Si(OSiH3)2(SiH3)-H + NH2O⁻ (Si-H cleavage in water, Si native oxide cluster model) (3 extra explicit H2O, [etchant] = 1 M, associative pathway) was studied in r²SCAN-D4/SMD//B3LYP-D4 (remark: this method missed its lab check), where its free energy of the pre-reaction complex with respect to the isolated reactants at 25 °C equals 27.9 kJ mol⁻¹, its Gibbs free energy of the intermediate (adduct) relative to the separated reactants at 25 °C equals -17.4 kJ mol⁻¹, its free energy of the second transition state (Si–H bond breaking and hydrogen transfer) with respect to the isolated reactants at 25 °C equals 23.2 kJ mol⁻¹ and its product-complex free energy at 25 °C, referenced to the free reactants equals -98.5 kJ mol⁻¹.
the aqueous cleavage of the Si-N bond of Si(NHSiH3)(OH)2-NHSiH3 (a cluster model of silicon nitride) by water (helped by NH3) (3 further explicit waters, etchant at 1 mol/L, associative path) was studied in r²SCAN-D4/SMD//B3LYP-D4 (remark: this method missed its lab check), where its free energy of the pre-reaction complex with respect to the isolated reactants at 25 °C equals 7.6 kJ mol⁻¹, its activation free energy ΔG‡ from the isolated reactants to TS1 at 25 °C (H transfer with formation of the Si-O bond) equals 42.7 kJ mol⁻¹, its free-energy difference at 25 °C (first intermediate, an adduct, minus separated reactants) equals 45.2 kJ mol⁻¹, its G(TS2) − G(separated reactants) for H transfer at 25 °C equals 50.2 kJ mol⁻¹, its free energy of intermediate 2 (an adduct) with respect to the isolated reactants at 25 °C equals 27.8 kJ mol⁻¹ and its product-complex free energy at 25 °C, referenced to the free reactants equals -23.8 kJ mol⁻¹.
Within r²SCAN-D4/SMD//B3LYP-D4, NH3-mediated hydrolytic cleavage of the Si–Si bond of the silicon model cluster SiH2F-SiH3 in water (3 extra explicit H2O, [etchant] = 1 M, associative pathway) (remark: this method missed its lab check) is found to have a free energy of the pre-reaction complex with respect to the isolated reactants at 25 °C of 26.5 kJ mol⁻¹, a free energy of TS1 with respect to the isolated reactants at 25 °C (Si–O formation with 2 H transfers) of 28.4 kJ mol⁻¹, a free-energy difference at 25 °C (first intermediate, an adduct, minus separated reactants) of 12.1 kJ mol⁻¹, a Gibbs free energy of TS2 (Si–Si bond cleavage) relative to the separated reactants at 25 °C of 36.7 kJ mol⁻¹, a ΔG of the second intermediate vs. separated reactants (bond broken, new group bound to the center, 25 °C) of 20.8 kJ mol⁻¹ and a product-complex free energy at 25 °C, referenced to the free reactants of -99.4 kJ mol⁻¹.
Within r²SCAN-D4/SMD//B3LYP-D4, Si nitride Si-N bond cleavage by HF2⁻ (Si(NH2)2(OH)-NHSiH3 cluster, aqueous phase) (+1 explicit H2O, [etchant] = 1 M, associative route) (remark: this method missed its lab check; with so few waters the separated reactants lie too high, so the etchant seems too reactive) is found to have a free energy of the pre-reaction complex with respect to the isolated reactants at 25 °C of 7.8 kJ mol⁻¹, a ΔG of TS1 for Si-F bond formation at 25 °C with respect to the separate reactants of 46.3 kJ mol⁻¹, a free-energy difference at 25 °C (first intermediate, an adduct, minus separated reactants) of -23.6 kJ mol⁻¹, a G(TS2) − G(separated reactants) for H transfer at 25 °C of 37.9 kJ mol⁻¹, a free energy of intermediate 2 (an adduct) with respect to the isolated reactants at 25 °C of 40.2 kJ mol⁻¹ and a G_rel of the 3rd TS (H transfer, T = 25 °C, zero at separated reactants) of 39.3 kJ mol⁻¹.
the aqueous cleavage of the Si-N bond of Si(OH)2F-NHSiH3 (a cluster model of silicon nitride) by water (helped by H3PO4) (3 further explicit waters, etchant at 1 mol/L, associative path) was studied in PBE0-D3(BJ)/SMD//B3LYP-D4 (remark: this method missed its lab check), where its free energy of the pre-reaction complex with respect to the isolated reactants at 25 °C equals 6.3 kJ mol⁻¹.
Within ωB97M-V/SMD//B3LYP-D4, neutral Zr–O bond hydrolysis in Zr(OH)3–OZr(OH)3 (ZrO2 cluster model) in water (hydrolysis in pure water, 6 additional explicit water molecules) (remark: this method missed its lab check; includes the metal's uptake of water; the metal may hold too few waters; forms with a further bridge, which can be much lower, were left out) is found to have a free energy of the pre-reaction complex with respect to the isolated reactants at 25 °C of -101.1 kJ mol⁻¹, an activation free energy ΔG‡ for breaking the Zr-O bond at 25 °C (referenced to infinitely separated reactants) of -54.9 kJ mol⁻¹ and a product-complex free energy at 25 °C, referenced to the free reactants of -73.6 kJ mol⁻¹.
the aqueous cleavage of the Si-H bond of Si(SiH3)2F-H (a cluster model of silicon) by acid hydrolysis with H3O⁺ (3 further explicit waters, etchant at 1 mol/L, associative path) was studied in PBE0-D3(BJ)/SMD//B3LYP-D4 (remark: this method missed its lab check; probably too high, as the hydronium must stay beside the bond), where its free energy of the pre-reaction complex with respect to the isolated reactants at 25 °C equals 35.6 kJ mol⁻¹, its Gibbs free energy of the intermediate (adduct) relative to the separated reactants at 25 °C equals 65.9 kJ mol⁻¹, its G(TS2) − G(separated reactants) for Si–H cleavage with 2 H transfers at 25 °C equals 99.2 kJ mol⁻¹ and its product-complex free energy at 25 °C, referenced to the free reactants equals -30.2 kJ mol⁻¹.
the breaking of the Zr-O bond in a cluster model of ZrO2, Zr(OH)3-OZr(OH)3, on reaction with OH⁻ in the aqueous phase (no explicit water beyond the model, etchant concentration 1 mol·L⁻¹, hydrolysis mechanism) was studied in PBE0-D3(BJ)/SMD//B3LYP-D4 (remark: this method missed its lab check; includes the metal's uptake of water; the metal may hold too few waters; with so few waters the separated reactants lie too high, so the etchant seems too reactive; forms with a further bridge, which can be much lower, were left out), where its free energy of the pre-reaction complex with respect to the isolated reactants at 25 °C equals -85.7 kJ mol⁻¹, its activation free energy ΔG‡ for breaking the Zr-O bond at 25 °C (referenced to infinitely separated reactants) equals -13.1 kJ mol⁻¹ and its product-complex free energy at 25 °C, referenced to the free reactants equals -17.6 kJ mol⁻¹.
the Si–H hydrolysis step for Si(SiH3)F2-H in water, facilitated by NH3 (silicon cluster model) (3 extra explicit H2O, [etchant] = 1 M, associative pathway) was studied in r²SCAN-D4/SMD//B3LYP-D4 (remark: this method missed its lab check), where its free energy of the pre-reaction complex with respect to the isolated reactants at 25 °C equals 23.2 kJ mol⁻¹, its free energy of TS1 with respect to the isolated reactants at 25 °C (Si–O formation with 2 H transfers) equals 15.0 kJ mol⁻¹, its Gibbs free energy of the intermediate (adduct) relative to the separated reactants at 25 °C equals -25.5 kJ mol⁻¹, its free energy of the second transition state (Si–H bond breaking and hydrogen transfer) with respect to the isolated reactants at 25 °C equals 14.4 kJ mol⁻¹ and its product-complex free energy at 25 °C, referenced to the free reactants equals -107.6 kJ mol⁻¹.
Within PBE0-D3(BJ)/SMD//B3LYP-D4, aqueous Si–N bond breaking in Si(NHSiH3)F2–NHSiH3 (model cluster for silicon nitride) by the HO2⁻ ion without breaking its O–O bond (3 extra explicit H2O, [etchant] = 1 M, associative pathway) (remark: this method missed its lab check) is found to have a free energy of the pre-reaction complex with respect to the isolated reactants at 25 °C of 14.0 kJ mol⁻¹, a ΔG of TS1 for Si-O bond formation at 25 °C with respect to the separate reactants of 28.4 kJ mol⁻¹, a free-energy difference at 25 °C (first intermediate, an adduct, minus separated reactants) of -23.3 kJ mol⁻¹, a free energy of intermediate 2 (an adduct) with respect to the isolated reactants at 25 °C of 5.0 kJ mol⁻¹, a Gibbs energy ΔG of the Si–N bond-breaking transition state TS3 at 25 °C referenced to infinitely separated reactants of 24.2 kJ mol⁻¹ and a product-complex free energy at 25 °C, referenced to the free reactants of -47.8 kJ mol⁻¹.
Within ωB97M-V/SMD//B3LYP-D4, the aqueous oxidation of the Si-H bond of Si(SiH3)2F-H (a cluster model of silicon) by peracetic acid with HF (3 further explicit waters, etchant at 1 mol/L, its parts already together, multistep oxidation) (remark: this method missed its lab check) is found to have a free energy of the pre-reaction complex with respect to the isolated reactants at 25 °C of 20.6 kJ mol⁻¹, a Gibbs free energy of the intermediate (adduct) relative to the separated reactants at 25 °C of 36.9 kJ mol⁻¹, a relative Gibbs free energy of transition state 2 vs. separated reactants, H–O bond forming, Si–H and O–O bonds breaking and 2 H transfers, at 25 °C of 99.1 kJ mol⁻¹ and a product-complex free energy at 25 °C, referenced to the free reactants of -426.1 kJ mol⁻¹.
Within LC-ωPBE-D3(BJ)/SMD//B3LYP-D4, the aqueous oxidation of the Al-Sb bond of AlCl2(H2O)-SbH2 (a cluster model of AlSb) by H2O2 (3 further explicit waters, etchant at 1 mol/L, multistep oxidation) (remark: this method missed its lab check; includes the metal's uptake of water; the metal may hold too few waters) is found to have a free energy of the pre-reaction complex with respect to the isolated reactants at 25 °C of -0.2 kJ mol⁻¹, a ΔG of TS1 for Al-O bond formation at 25 °C with respect to the separate reactants of 18.2 kJ mol⁻¹, an intermediate free energy referenced to the free reactants (bond not yet broken, entering group other than water bonded to the metal, 25 °C) of 14.7 kJ mol⁻¹, a Gibbs free energy of TS2 (Sb–O bond formation, Al–Sb and O–O bond cleavage, H transfer) relative to the separated reactants at 25 °C of 58.1 kJ mol⁻¹ and a product-complex free energy at 25 °C, referenced to the free reactants of -434.0 kJ mol⁻¹.